compound & system & theory & remark & shift on doping of the fourth-lowest level into which the conduction band edge splits (majority spin) [eV] & spectral weight of the fourth-lowest level into which the conduction band edge splits (majority spin) [%] & shift on doping of the fifth-lowest level into which the conduction band edge splits (majority spin) [eV] & spectral weight of the fifth-lowest level into which the conduction band edge splits (majority spin) [%] \\
\hline
2H-MoS$_2$ (P63/mmc) with a substitutional Sn_Mo density of 7.7×10²⁰ cm⁻³ (4.17% of the Mo sublattice) & bulk layered crystal, periodic array of neutral dopants, at the undoped r2SCAN+rVV10 lattice, site symmetry mm2, no spin-orbit coupling & LAK on r2SCAN+rVV10 geometries & not checked against measurements; another form is close in energy, and other methods may prefer it & -0.001 & 15 & 0.121 & 22 \\